Compound  Symmetry  System  Functional  Result
ordered Ag2GeS2Te0.5Se0.5  Cm, no. 8  +2% biaxial strain in the (001) plane, other dimensions held  HSE06 hybrid DFT  calculated smallest direct gap 1.384 eV
Zr5Zn2C3  R-3m  -  HSE06 hybrid DFT  volume 16 Å³ per atom
SnZrSi2O8  I-4, no. 82  -1.5% biaxial strain in the (001) plane  rigid-ion Morse (force field)  energy relative to the unstrained cell 8.260 meV/atom; mean in-plane stress, positive in tension -9.033 GPa
Ni4Rh  I4/mmm, no. 139  -  vdW-DF-C09  net magnetic moment 0.6 μB per atom
Cu2MgSiTe3S  Pc, no. 7  -  HSE06 hybrid DFT  calculated smallest direct gap 1.744 eV; median energy of the optical transitions 5.168 eV
Cu15Ir  P-6m2, no. 187  -  HSE12s  volume 12 Å³ per atom
ordered Sn0.1Ge0.3Si0.6  I-4m2, no. 119  -  r2SCAN meta-GGA  lattice constant a 3.968 Å; lattice constant c 28.11 Å; density 3.791 g/cm³; mean distance to the nearest neighbour 2.410 Å
Ga2Pt2ScSr  P-3m1, no. 164  -  WC  density of states within about 0.2 eV of the Fermi level 0.590 states/eV per atom